First-principles data

## attack of H3PO4(aq) that breaks the Si–N bond of Si(NH2)3-NHSiH3 (a cluster representing silicon nitride), associative attack at 1 molar etchant, with 3 more water molecules included explicitly
r2SCAN-D4/SMD//B3LYP-D4 results
remark: this method missed its lab check; the change with temperature is unreliable; probably overstates the barrier, as another protonated group would leave first; ωB97M-V's Si-N barriers are far below those from measured etch rates
log10 of the Eyring rate constant per bond (s⁻¹) at 80 °C and 1 M etchant: 6.3
log10 of the Eyring rate constant per bond (s⁻¹) at 160 °C and 1 M etchant: 7.5

## amorphous InGaZnO4 with a low mass density of 5.24 g cm⁻³, O atom (bonded to 3 Zn; 3.44 Å from the defect) at an O vacancy (charge +2; the missing O was bonded to 1 In, 1 Ga and 1 Zn; nearest metals In at 1.8 Å, Zn at 2.1 Å, Ga at 2.5 Å, Zn at 2.8 Å and Zn at 3.1 Å)
r2SCAN results
remark: not checked against measurements; a learned potential made the glass; includes a lasting rearrangement of the glass; without the cell's charged background, about 0.2 eV higher per unit of positive charge; with the core hole its sign may differ
initial-state oxygen 1s core-electron binding energy minus its mean value in the film without defects: -0.20 eV
initial-state contribution to the O 1s binding energy shift, referenced to the same atom with no defect present: 0.47 eV

## Sr-doped monoclinic Hf0.5Zr0.5O2 (P21/c) with Sr on 3.12% of cation sites and charge-compensating vacancies on 1.56% of O sites, zero pressure, one Zr16Hf15SrO63 SQS
r2SCAN+rVV10 results
average Z*_Born(Sr): 2.67 e
average Z*_Born(Hf): 5.16 e
average Z*_Born(Zr): 5.23 e
average Z*_Born(O): -2.60 e

## gas-phase reaction TiCl3(NHEt) → TiCl3(NH2) + C2H4
transition-state theory on ωB97M(2)//PBE0-D3(BJ) results
remark: not checked against measurements
log10 of the high-pressure-limit rate constant in s⁻¹ at 200 °C: -19.5
log10 of the high-pressure-limit rate constant in s⁻¹ at 300 °C: -13.7
log10 of the high-pressure-limit rate constant in s⁻¹ at 400 °C: -9.5

## Mo/o-Hf0.5Zr0.5O2/Mo stack in short circuit ((001)-oriented Pca2_1 film, (110)-oriented metal), 8 cation planes thick, ordered alloy, bcc Mo strained to fit the film, abrupt single-domain model, polarization counted from cubic fluorite, with 1 O added for each outermost cation at its top interface, at the bottom electrode
PBEsol with a finer k-mesh on r2SCAN+rVV10 geometries results
remark: the same calculation in r2SCAN+rVV10 missed its lab check; includes any change in the interface's bonding
ferroelectric modulation of the electron barrier height (polarisation away from minus towards the electrode): 0.17 eV

## reaction Ru(EtCp)(dmpd)* → Ru(CH3C(CH2)CHC(CH2)CH2)(EtCp)* + H* on Ru(10-15), dmpd: 2,4-dimethylpentadienyl
harmonic transition-state theory on RPBE//rev-vdW-DF2 results
remark: the barrier may be far too high, as the path may not begin at the reactant's lowest pose
log₁₀ of the forward rate constant kf (s⁻¹) at 200 °C: 1.6
log₁₀ of the forward rate constant kf (s⁻¹) at 300 °C: 3.6
log₁₀ of the forward rate constant kf (s⁻¹) at 400 °C: 5.0
log10 of the reverse rate coefficient in s⁻¹ per surface site at 300 °C, for unit coverages of the reacting species: -2.4
log10 of the reactive uptake coefficient per gas-surface collision at T = 300 °C: -0.6

## GaAs (gallium arsenide), substitutional nickel impurity at the gallium site, M_tot = 2 μ_B at q = -1, M_tot = 1 μ_B at q = -2
DD-r2SCAN results
remark: from an extrapolated curve; such barriers missed their lab check, and real ones can be far lower
classical activation energy for hole capture at charge -2, from the CC diagram: 2.40 eV

## bare tungsten(110), bis(cyclopentadienyl)dihydridomolybdenum adsorbed on a full inhibitor layer of acetylacetone (enol) (bound by Hacac → C5H7O2* + ½ H2; 2.7 per nm²), supercell area of 1.48 nm²
r2SCAN+rVV10 results
minimum distance between hydrogen atoms of the molecule and hydrogen atoms of the inhibitors: 2.06 Å
z-position of the precursor Mo relative to the top heavy atom of the undisturbed layer: 3.5 Å
net Bader charge on the adsorbed molecule: 0.00 e